compound; system; method; remark; peak cross-section of the O K-edge absorption (1st of 4 peaks) [Mb]; peak cross-section of the O K-edge absorption (2nd of 4 peaks) [Mb]; peak cross-section of the O K-edge absorption (3rd of 4 peaks) [Mb]; peak cross-section of the O K-edge absorption (4th of 4 peaks) [Mb]
low-density amorphous InGaZnO4 (5.24 g/cm³); "O atom (neighbours Ga at 1.75 Å (which has 3 O), Zn at 1.98 Å (5 O), Zn at 2.01 Å (4 O); 3.06 Å from the defect) at an O vacancy (charge +2; the missing O was bonded to 2 Ga and 1 Zn; nearest metals Ga at 2.3 Å, Ga at 2.8 Å, Zn at 3.4 Å and In at 4.0 Å), 1 eV broadening, energy scale calibrated to ZnO's measured peak"; r²SCAN with half a core hole; "not checked against measurements; a learned potential made the glass"; 0.53; 0.89; 0.79; 1.01